At the r2SCAN on r2SCAN+rVV10 geometries level, a surface O atom (bonded to 3 Cu, and to Si of the adsorbate; 0.1 Å above the adsorbate-free surface's top heavy atom) beside reacted SiH2I2 (split into H2ISi (on Cu and O) and I (on Cu)) on clean Cu<sub>2</sub>O(111) surface (adsorbed at a surface density of 0.81 × 10¹⁴ per cm²) (remark: another termination may be more stable; the surface is metastable, as it has a lower form; includes a rearrangement of the slab; other products may be lower) shows a Bader effective charge of oxygen in the ground state of -1.44 e and an O Bader charge (core-hole state, incl. hole charge) of -0.91 e. According to r²SCAN, substitutional vanadium on the La site in hexagonal La<sub>2</sub>O<sub>3</sub> (charge state +2) has an O Bader charge (mean of 4 atoms, 1.7 Å from defect centre) of -1.14 e, a La Bader charge (mean of 2 atoms, 3.4 Å from defect centre) of 2.09 e, a net Bader charge of one lanthanum atom located 3.5 Å from the centre of the defect of 2.09 e, an O Bader charge (mean of 3 atoms, 3.6 Å from defect centre) of -1.40 e and a La Bader charge (mean of 5 atoms, 4.0 Å from defect centre) of 2.11 e. At the r2SCAN on r2SCAN+rVV10 geometries level, an O atom (bonded to C; one of 2 alike) of intact adsorbed CoCp(CO)2 on bare Al(111) (coverage 0.91 per nm²) (remark: partly dissociated, with a bond stretched by over 18%) shows a Bader effective charge of oxygen in the ground state of -1.19 e, an O Bader charge (core-hole state, incl. hole charge) of -0.75 e, a Bader electrons gained by the adsorbate upon core-hole creation (overestimates the charge transfer) of 0.77 and a peak-to-peak variation of the initial-state oxygen 1s shift among like atoms of 0.09 eV. At the r²SCAN level, the Ge-Y pair (GeAl–YAl) in alpha-Al<sub>2</sub>O<sub>3</sub> (charge -1, atom: O with 2 Al at 1.80 to 1.92 Å, 1 Y at 2.05 Å and 1 Ge at 2.16 Å, 2.0 Å from the defect) shows a ground-state partial charge on oxygen from Bader analysis of -1.53 e and a shift in the QTAIM atomic charge of O from its value in the defect-free crystal of 0.15 e. According to r²SCAN, substitutional Bi on the Y site (BiY) in bixbyite Y<sub>2</sub>O<sub>3</sub> (charge -2, on the Y site with 6 O at 2.25 to 2.33 Å, atom: O with 3 Y at 2.15 to 2.26 Å and 1 Bi at 2.46 Å, 2.5 Å from the defect) has a ground-state partial charge on oxygen from Bader analysis of -1.42 e and a shift in the QTAIM atomic charge of O from its value in the defect-free crystal of 0.05 e. At the r²SCAN level, the N-vacancy pair (NO–VO) in rhombohedral AlLaO<sub>3</sub> in No. 167 (charge +3, atom: O with 1 N at 1.64 Å, 1 Al at 1.84 Å and 3 La at 2.43 to 3.23 Å, 1.6 Å from the defect) shows a ground-state partial charge on oxygen from Bader analysis of -1.08 e and a shift in the QTAIM atomic charge of O from its value in the defect-free crystal of 0.47 e. At the r²SCAN level, Mg on Zr's site next to Sc on Zr's site in monoclinic ZrO2 in P21/c (charge -1) shows a net Bader charge of one oxygen atom located 1.2 Å from the centre of the defect of -1.38 e, a net Bader charge of one oxygen atom located 1.8 Å from the centre of the defect of -0.74 e, a net Bader charge of one oxygen atom located 2.4 Å from the centre of the defect of -1.31 e, a net Bader charge of one oxygen atom located 2.7 Å from the centre of the defect of -1.38 e, a net Bader charge of one oxygen atom located 2.9 Å from the centre of the defect of -1.35 e and a net Bader charge of one oxygen atom located 3.0 Å from the centre of the defect of -1.38 e. At the r²SCAN level, the C-Ga pair (CO–GaHf) in ordered Hf<sub>0.5</sub>Zr<sub>0.5</sub>O<sub>2</sub> in No. 7 (polar orthorhombic phase, Hf and Zr in alternate (001) planes, charge +3, on the O site with 2 Zr at 2.04 to 2.16 Å and 1 Hf at 2.13 Å, atom: O with 1 C at 1.43 Å, 1 Zr at 2.14 Å and 1 Hf at 2.26 Å, 1.4 Å from the defect) shows a ground-state partial charge on oxygen from Bader analysis of -1.28 e and a shift in the QTAIM atomic charge of O from its value in the defect-free crystal of 0.06 e. At the r2SCAN on r2SCAN+rVV10 geometries level, an O atom (in OH; bonded to H, and to Si of the surface; donating an H bond to O; one of 2 alike) of reacted H2O2 (split into 2 × OH (on Si)) on Si(110) slab with every first-layer Si singly terminated by H (adsorbed at a surface density of 0.80 × 10¹⁴ per cm²) (remark: other products may be lower) shows a Bader effective charge of oxygen in the ground state of -1.48 e, an O Bader charge (core-hole state, incl. hole charge) of -1.06 e, a Bader electrons gained by the adsorbate upon core-hole creation (overestimates the charge transfer) of 0.26 and a peak-to-peak variation of the initial-state oxygen 1s shift among like atoms of 0.20 eV. According to r2SCAN on r2SCAN+rVV10 geometries, an O atom (in C3H9O5Si; bonded to C and Si; accepting an H bond from O; one of 2 alike) of the adsorbed product of the step O-SiMe(OMe)2* + O3 → O-Si(OMe)2(OOOMe)* (earlier: SiMe(OMe)3 binds at O-H and loses OMe as MeOH) on (101) surface of α-cristobalite SiO<sub>2</sub> with a single-silanol density of 4.9 nm⁻² (adsorbed at a surface density of 0.61 × 10¹⁴ per cm²) (remark: the product may have lower forms) has a Bader effective charge of oxygen in the ground state of -1.40 e, an O Bader charge (core-hole state, incl. hole charge) of -0.80 e, a Bader electrons gained by the adsorbate upon core-hole creation (overestimates the charge transfer) of 0.11 and a peak-to-peak variation of the initial-state oxygen 1s shift among like atoms of 0.10 eV. At the r2SCAN on r2SCAN+rVV10 geometries level, an O atom (in CH3O; bonded to C, and to 3 Ru of the surface) of the adsorbed product of the step MeOH → OMe* + H* (MeOH dissociates at a bond to H) on Ru(0001) surface with a 1/4 ML p(2×2) oxygen adlayer in hcp hollow sites (adsorbed at a surface density of 0.99 × 10¹⁴ per cm²) (remark: the product may have lower forms) shows a Bader effective charge of oxygen in the ground state of -1.04 e, an O Bader charge (core-hole state, incl. hole charge) of -0.70 e and a Bader electrons gained by the adsorbate upon core-hole creation (overestimates the charge transfer) of 0.56. At the r2SCAN on r2SCAN+rVV10 geometries level, an O atom (bonded to H and S) of intact adsorbed MeSO3H on adsorbate-free W (110) facet (adsorbed at a surface density of 0.88 × 10¹⁴ per cm²) (remark: at best metastable, as a reacted form is lower) shows a Bader effective charge of oxygen in the ground state of -1.31 e, an O Bader charge (core-hole state, incl. hole charge) of -0.81 e and a Bader electrons gained by the adsorbate upon core-hole creation (overestimates the charge transfer) of 0.62.